According to r2SCAN-D4//rev-vdW-DF2, solid Ga2(C4H11OSi)2(CH2SiMe3)4 (C4H11OSi has SMILES C[Si](C)(C)C[O-], CH2SiMe3 has SMILES C[Si](C)(C)[CH2-]) (molecular crystal, space group P-1, 2 formula units per primitive cell) (remark: the same calculation in rev-vdW-DF2 missed its lab check on differences between like compounds; melting and decomposition are ignored; this method overstates metal-organics' vapor pressures, on average over tenfold) has a common logarithm of the equilibrium vapor pressure in Pa at 25 °C of -4.1, a common logarithm of the equilibrium vapor pressure in Pa at 150 °C of 3.2, a common logarithm of the equilibrium vapor pressure in Pa at 200 °C of 5.0, a common logarithm of the equilibrium vapor pressure in Pa at 250 °C of 6.5 and a sublimation temperature at 1 Torr vapor pressure of 398 K.
According to r2SCAN+rVV10, a free-standing (010) slab of nonpolar orthorhombic (Pbcn) HfO2 with 6 cation layers (top and bottom surfaces each with 1 H2O added per 25 Å², Miller indices of the 4.9 × 5.7 × 5.2 Å cell) (remark: not checked against measurements; it may have no barrier to the lower form; only metastable) has an effective coordination number (ECN) in cation layer 1 from the surface, top and bottom averaged of 5.2, an effective coordination number (ECN) in cation layer 2 from the surface, top and bottom averaged of 5.8 and an effective coordination number (ECN) in cation layer 3 from the surface, top and bottom averaged of 5.9.